Simulation summary

electron-impact ion-pair formation from gas-phase VF5 giving VF4⁺ and F⁻; r2SCAN-D4//ωB97X-D3(BJ) (remark: not checked against measurements); thermodynamic energy threshold E_thr at 0 K: 10.01 eV
reaction CF3CH2CH3(g) + e⁻ → CH3CHCF3⁺(g) + H(g) + 2e⁻, parent molecule: 1,1,1-trifluoropropane; PBE0-D3(BJ)//ωB97X-D3(BJ); thermodynamic energy threshold E_thr at 0 K: 13.00 eV
reaction GaCl2(NH2)(g) + e⁻ → GaCl(NH2)⁺(g) + Cl(g) + 2e⁻; B2GP-PLYP-D3(BJ)//ωB97X-D3(BJ) (remark: not checked against measurements); thermodynamic energy threshold E_thr at 0 K: 11.74 eV
gas-phase DEA reaction GeH2Cl2 + e⁻ → GeHCl2 + H⁻; r2SCAN-D4//ωB97X-D3(BJ) (remark: not checked against measurements); thermodynamic energy threshold E_thr at 0 K: 2.58 eV
electron-impact ion-pair formation from gas-phase TaCl5 giving TaCl4⁺ and Cl⁻; B2GP-PLYP-D3(BJ)//ωB97X-D3(BJ) (remark: not checked against measurements); thermodynamic energy threshold E_thr at 0 K: 7.24 eV
gas-phase dissociative electron attachment e⁻ + ZnCl(hmds) → Zn(hmds) + Cl⁻, hmds: bis(trimethylsilyl)amido; B2GP-PLYP-D3(BJ)//ωB97X-D3(BJ) (remark: not checked against measurements); thermodynamic energy threshold E_thr at 0 K: 1.06 eV
electron-impact ion-pair formation from gas-phase SiCl(OH) giving Si(OH)⁺ and Cl⁻; PBE0-D3(BJ)//ωB97X-D3(BJ) (remark: not checked against measurements); thermodynamic energy threshold E_thr at 0 K: 7.84 eV
gas-phase dissociative electron attachment e⁻ + AlCl(NMe3) → Al(NMe3) + Cl⁻; r2SCAN-D4//ωB97X-D3(BJ) (remark: not checked against measurements); thermodynamic energy threshold E_thr at 0 K: 1.54 eV
the gas-phase dissociative electron attachment e⁻ + SiF3(NiPr2) → SiF2(NiPr2) + F⁻; ωB97M-V//ωB97X-D3(BJ) (remark: not checked against measurements); thermodynamic energy threshold E_thr at 0 K: 3.71 eV
dissociative electron attachment to gas-phase C2F3I producing CFI⁻ and CF2, parent molecule: trifluoroiodoethylene; PBE0-D3(BJ)//ωB97X-D3(BJ) (remark: not checked against measurements); thermodynamic energy threshold E_thr at 0 K: 2.32 eV
dissociative electron attachment to gas-phase Ni(C2H4)(CO)2 producing Ni(C2H4)(CO)⁻ and CO; r2SCAN-D4//ωB97X-D3(BJ) (remark: not checked against measurements; the double hybrid and the other functionals disagree); thermodynamic energy threshold E_thr at 0 K: 1.33 eV
the gas-phase dissociative electron attachment e⁻ + Ta(NtBu)(NEtMe)2 → Ta(NtBu)(NEtMe) + NEtMe⁻; B2GP-PLYP-D3(BJ)//ωB97X-D3(BJ) (remark: not checked against measurements); thermodynamic energy threshold E_thr at 0 K: 3.38 eV
gas-phase dissociative electron attachment e⁻ + ZnMe(SMe) → Zn(SMe)⁻ + CH3; B2GP-PLYP-D3(BJ)//ωB97X-D3(BJ) (remark: not checked against measurements); thermodynamic energy threshold E_thr at 0 K: 1.40 eV
dissociative electron ionisation of an isolated CF3SH molecule giving neutral CF2SH, F⁺ and 2 outgoing electrons, parent molecule: trifluoromethanethiol; PBE0-D3(BJ)//ωB97X-D3(BJ) (remark: not checked against measurements); thermodynamic energy threshold E_thr at 0 K: 22.44 eV
gas-phase dissociative ionization e⁻ + AlMe2Cl → AlMeCl + CH3⁺ + 2 e⁻; r2SCAN-D4//ωB97X-D3(BJ) (remark: not checked against measurements); thermodynamic energy threshold E_thr at 0 K: 13.41 eV
gas-phase dissociative ionization e⁻ + SnMeCl2 → SnCl2⁺ + CH3 + 2 e⁻; B2GP-PLYP-D3(BJ)//ωB97X-D3(BJ) (remark: not checked against measurements); thermodynamic energy threshold E_thr at 0 K: 10.83 eV
electron-impact ion-pair formation from gas-phase FeOF giving FeF⁺ and O⁻; B2GP-PLYP-D3(BJ)//ωB97X-D3(BJ) (remark: not checked against measurements; a ground state's spin is unsure); thermodynamic energy threshold E_thr at 0 K: 11.26 eV
dissociative electron capture by gaseous CF2ClBr to give CFClBr⁻ and atomic fluorine; ωB97M-V//ωB97X-D3(BJ) (remark: not checked against measurements); thermodynamic energy threshold E_thr at 0 K: 2.71 eV
gas-phase dissociative electron attachment e⁻ + TaCl4(OPh) → TaCl4 + OPh⁻; ωB97M-V//ωB97X-D3(BJ) (remark: not checked against measurements); thermodynamic energy threshold E_thr at 0 K: 0.97 eV
dissociative electron attachment to gas-phase Zr(SiH3)Cl3 producing ZrCl3⁻ and SiH3; r2SCAN-D4//ωB97X-D3(BJ) (remark: not checked against measurements; a ground state's spin is unsure); thermodynamic energy threshold E_thr at 0 K: 0.94 eV
gas-phase DEA reaction InH3(OH2) + e⁻ → InH2(OH2) + H⁻; PBE0-D3(BJ)//ωB97X-D3(BJ) (remark: not checked against measurements); thermodynamic energy threshold E_thr at 0 K: 2.40 eV
dissociative electron capture by gaseous SiH3SiH to give Si(SiH3)⁻ and atomic hydrogen; B2GP-PLYP-D3(BJ)//ωB97X-D3(BJ) (remark: not checked against measurements); thermodynamic energy threshold E_thr at 0 K: 1.43 eV
gas-phase dissociative ionization e⁻ + GeHEt → GeEt⁺ + H + 2 e⁻; PBE0-D3(BJ)//ωB97X-D3(BJ) (remark: not checked against measurements); thermodynamic energy threshold E_thr at 0 K: 9.62 eV
gas-phase electron-impact dissociative ionization Ru(PF3)4 + e⁻ → PF3⁺ + Ru(PF3)3 + 2e⁻; r2SCAN-D4//ωB97X-D3(BJ) (remark: not checked against measurements; a ground state's spin is unsure); thermodynamic energy threshold E_thr at 0 K: 12.95 eV
dissociative electron capture by gaseous TeOF3 to give TeOF2⁻ and atomic fluorine; ωB97M-V//ωB97X-D3(BJ) (remark: not checked against measurements); thermodynamic energy threshold E_thr at 0 K: -0.18 eV
gas-phase ion-pair formation e⁻ + SnMe2Br2 → SnMe2Br⁺ + Br⁻ + e⁻; CCSD(T)//ωB97X-D3(BJ) (remark: not checked against measurements); thermodynamic energy threshold E_thr at 0 K: 7.14 eV
EI fragmentation PtI + e⁻ → I⁺ + Pt + 2e⁻ in the gas phase; PBE0-D3(BJ)//ωB97X-D3(BJ) (remark: not checked against measurements; includes a large, rough spin-orbit shift; a ground state's spin is unsure); thermodynamic energy threshold E_thr at 0 K: 12.95 eV
gas-phase dissociative ionization e⁻ + SbH2(vinyl) → SbH2 + C2H3⁺ + 2 e⁻; CCSD(T)//ωB97X-D3(BJ) (remark: not checked against measurements); thermodynamic energy threshold E_thr at 0 K: 11.33 eV
the gas-phase dissociative ionization e⁻ + Hf(NCO)2 → Hf(NCO) + NCO⁺ + 2 e⁻; r2SCAN-D4//ωB97X-D3(BJ) (remark: not checked against measurements); thermodynamic energy threshold E_thr at 0 K: 17.14 eV
dissociative electron attachment to gas-phase Pd(OAc)2 yielding rearranged Pd(OAc)⁻ and OAc; PBE0-D3(BJ)//ωB97X-D3(BJ) (remark: not checked against measurements); thermodynamic energy threshold E_thr at 0 K: 2.02 eV
the gas-phase dissociative electron attachment e⁻ + Ga(OH)2 → Ga(OH) + OH⁻; CCSD(T)//ωB97X-D3(BJ) (remark: not checked against measurements); thermodynamic energy threshold E_thr at 0 K: 0.37 eV
dissociative electron ionisation of an isolated PtBr(CO) molecule giving neutral Pt(CO), Br⁺ and 2 outgoing electrons; CCSD(T)//ωB97X-D3(BJ) (remark: not checked against measurements); thermodynamic energy threshold E_thr at 0 K: 14.15 eV